With HSE06, we obtain for BaZn4Ge2Si (P4/mmm, No. 123) a density of electronic states g(E) within roughly 0.2 eV on either side of the Fermi level of 0.156 states/eV per atom.
Calculations on TiAl2Si2 (P-3m1) (on the lattice of ScAl2Si2) with PBEsol yield a calculated bandgap energy of 0.00 eV.
With r2SCAN+D3(BJ)-ATM, we obtain for BaScAgTe3 (Cmcm) a V/N of 30.4 Å³/atom.
With MACE-MPA-0 (machine-learned potential), we obtain for delafossite LaCuO2 (R-3m, No. 166) (uniaxial strain ∥ [11-20]: +1%) a total energy per atom referenced to zero strain of 0.657 meV/atom and a uniaxial stress σ (positive in tension) of 1.143 GPa.